α-AlF3(01-12), six-coordinated site, ligand transfer F* + AlCl(CH3)2 → CH3* + AlFCl(CH3), which hands CH3 to a top Al atom (originally bonded to 6 F; already with 1 CH3 in place of as many F), surface unit cell of 1.92 nm² | r2SCAN+rVV10 | r(C-Al) at the TS, bond formed: 2.66 angstrom | r(Al-F) at the TS, bond formed: 1.95 angstrom | r(Al-C) at the TS, bond broken: 2.01 angstrom | r(F-Al) at the TS, bond broken: 3.50 angstrom | ν_imag of the transition state (lower bound): 92 cm-1